DFT results

formula  space group  system  functional  result
FeGa2Cl6  C2/c, No. 15  57Fe Mössbauer spectrum  r2SCAN+rVV10  isomer shift against α-iron (Fe) 0.95 mm/s; quadrupole splitting (Fe) 2.12 mm/s; field gradient Vzz (Fe) 12.6 ×10²¹ V/m²; field gradient's asymmetry (Fe) 0.29; spin moment in atomic sphere (Fe) 3.47 μB
FeRh2  I4_1/amd, No. 141  -  hybrid DFT (HSE06)  theoretical band gap 0.0 eV
Sr4Pt2Zn3  C2/m, No. 12  -  DFT (r2SCAN)  electrons per atom (filled shells, Pt 5d) 9.5; band centre from the Fermi level (filled shells, Pt 5d) -3.15 eV; electrons per atom (filled shells, Zn 3d) 10; band centre from the Fermi level (filled shells, Zn 3d) -7.33 eV
Na4CoIr3S8  R-3m, No. 166  -  DFT (r2SCAN)  volume 17 Å³ per atom
LiCdCl3  P21/m  -  r2SCAN+rVV10 shifted to the HSE06 gap  refractive index at 589 nm (at 21° from a) 1.80; refractive index at 589 nm (along b) 1.83; refractive index at 589 nm (at 29° from c) 1.83
Cs3Nb2Cl9  P6_3/mmc, No. 194  -  r2SCAN+rVV10  mean Bader basin volume (Cs) 35.6 Å³; mean Bader basin volume (Nb) 13.0 Å³; mean Bader basin volume (Cl) 30.0 Å³
La4Ni3Ir  Pmm2  -  DFT (r2SCAN)  resistivity times mean free path along worst axis 24.9 ×10⁻¹⁶ Ω m²
BiCo3O8  P2_1, No. 4  -  r2SCAN+U  energy of formation -0.9 eV per atom
SrSb2  Cmm2, No. 35  -  r2SCAN+rVV10  reflectance (450 nm) 46 %; reflectance (550 nm) 49 %; reflectance (633 nm) 48 %; reflectance (650 nm) 48 %
NaLi2PdCl6  P1, No. 1  -  r2SCAN shifted to the HSE06 gap  refractive index at long wavelengths 1.98; electronic permittivity 3.91; refractive index at 589 nm 2.02; birefringence at long wavelengths 0.089; birefringence at 589 nm 0.097; onset of direct absorption at 1 per μm 1.94 eV
CaScAu4Al2  R-3m  -  DFT (r2SCAN)  absorption of a small sphere in water (400 to 700 nm) 27 μm²/μm³; absorption of a small sphere in water (700 to 1350 nm) 4.1 μm²/μm³
Mg2Pd6Pt  P4_2/mnm, No. 136  -  DFT (r2SCAN)  shear modulus 54.5 GPa; Young's modulus 146 GPa; Poisson ratio 0.34; density 10.7 g/cm³; hydrostatic bulk modulus 156 GPa; universal anisotropy index 1.4
BaSc2P2  I4/mmm, No. 139  -  r2SCAN+rVV10  volume 25 Å³ per atom
Mg2Ni3Ir  R-3m, No. 166  -  DFT (r2SCAN)  sizes of spin moments (with spin-orbit coupling, Ni) 0.20 μB; net spin moment (with spin-orbit coupling) 0.58 μB per formula unit
MnOF2  P2_1/c, No. 14  -  r2SCAN+U  field gradient Vzz (Mn) 5.87 ×10²¹ V/m²; field gradient's asymmetry (Mn) 0.38; quadrupole coupling size (Mn) 46.8 MHz; highest NQR line (Mn) 13.7 MHz; field gradient Vzz (O) 18.1 ×10²¹ V/m²; field gradient's asymmetry (O) 0.35
TiNi4Ge  C2/m  -  DFT (r2SCAN)  states at the Fermi level per eV per atom of its element (Ti 3d) 0.70; states at the Fermi level per eV per atom of its element (Ni 3d) 0.48; states at the Fermi level per eV per atom of its element (Ge 4s) 0.030; states at the Fermi level per eV per atom of its element (Ge 4p) 0.29
CaMgRhGe2  I-4m2  -  DFT (r2SCAN)  volume 19 Å³ per atom
PtCuZn6  R-3m, No. 166  -  DFT (r2SCAN)  mean Bader basin volume (Pt) 20.4 Å³; mean Bader basin volume (Cu) 13.7 Å³; mean Bader basin volume (Zn) 12.5 Å³
CuMg14CoO16  Pmmm  -  r2SCAN+U  mean Bader charge (Cu) 1.11 e; mean Bader charge (Mg) 1.74 e; mean Bader charge (Co) 1.32 e; mean Bader charge (O) -1.68 e
ScPtSn  P-62c, No. 190  -  DFT (r2SCAN)  unscreened plasma energy of free electrons 1.91 eV; least unscreened plasma energy over polarisations 1.33 eV; lowest plasmon 11.59 eV; sunlight absorbed by an opaque piece 47 %; daylight through a 10 nm film 19 %; width of hyperbolic range 0.00 eV
Ti5NbRh2  I4/mmm, No. 139  -  DFT (r2SCAN)  nearest neighbours (Ti–Nb) 2.73 Å; nearest neighbours (Ti–Rh) 2.73 Å; nearest neighbours (Ti–Ti) 2.73 Å
CsAs4F13  I-4, No. 82  -  DFT (r2SCAN)  theoretical least direct gap 6.05 eV
SmMo6Se8  R-3, No. 148  -  DFT (r2SCAN)  volume 21 Å³ per atom
Ta3FeRu4  Pmmm, No. 47  -  DFT (r2SCAN)  states at Fermi level with spin-orbit coupling 0.46 per eV per atom; cohesive energy with spin-orbit coupling 6.79 eV/atom